Calculated properties

transition-state theory on rev-vdW-DF2 on r2SCAN+rVV10 geometries run on one Se atom on free-standing graphene with a divacancy whose 4 rim atoms each carry one H (remark: not checked against measurements; the atom probably desorbs more easily than it passes; rough, by a factor of ten or more; no tunnelling) finished: log10 of the rate of crossing the barrier through the sheet in s⁻¹ (from where it lands, 25 °C) = -21.1, log10 of the rate of crossing the barrier through the sheet in s⁻¹ (from where it lands, 400 °C) = -2.7
transition-state theory on rev-vdW-DF2 on r2SCAN+rVV10 geometries run on single N atom on free-standing monolayer 1H-MoS2 with O substituting one S in the top layer (remark: not checked against measurements; the atom probably desorbs more easily than it passes; rough, by a factor of ten or more; no tunnelling) finished: log10 of the rate of crossing the barrier through the sheet in s⁻¹ (from where it lands from above, 25 °C) = -11.8, log10 of the rate of crossing the barrier through the sheet in s⁻¹ (from where it lands from above, 400 °C) = 1.6